First-principles data

Formula; Space group; System; measured; Theory; Remark; Total magnetic moment per atom [μB per atom]
Li2Ni3F8; R-3m; -; -; LDA; -; 0.46
orthorhombic Fe₂Co₃Au₃; Pmmm; P = 16 GPa; -; PW91; -; 1.35
cubic Fe (iron); Im3̄m; -; saturation moment per atom 2.219 μB (bcc); PBE; -; 1.99
orthorhombic Lu₂Ni₂O₅; Pbam; -; -; r2SCAN; -; 0.00
monoclinic MnHgSe₂; Cm; uniaxially strained by +3% along [001]; -; PBE0; -; 0.00
trigonal WMo₂ReS₈; P3m1; -; -; PBE; -; 0.00
orthorhombic PtNi₃; Cmmm; -; Ni0.75Pt0.25 (alloy): saturation moment per atom 0.44 μB; PBEsol; -; 0.54
VSe2; -; sheet, +1% biaxial strain in its plane; -; PBE; "not the ground state; doubtful"; 0.24
orthorhombic Fe₂PtNi₅; Cmmm; -; -; r2SCAN; -; 1.30
monoclinic CuPbVF₇; C2; -; -; r2SCAN; -; 0.29
orthorhombic Na₄HgVO₅; Cmcm; -; -; r2SCAN; -; 0.00
monoclinic MnCoAs₄; P2/m; +2% (001) biaxial strain; -; PBEsol; -; 0.15
trigonal Rb₂AuMnCl₆; P3̄m1; -; -; PBE; -; 0.40
monoclinic HfVSe₄; Pc; -; -; LDA; -; 0.17
cubic FeSi (iron monosilicide); P2₁3; at the lattice parameters of OsSi; unstrained FeSi (phase not stated): saturation moment per atom 0.1 μB (5 K, disordered alloy, per Fe atom, magnetisation measurements); rSCAN; -; 0.84
hcp thulium; P6₃/mmc; -1.5% (0001) biaxial strain; unstrained Tm (hcp, P63/mmc): saturation moment per atom 7.1 μB; LDA; -; 1.13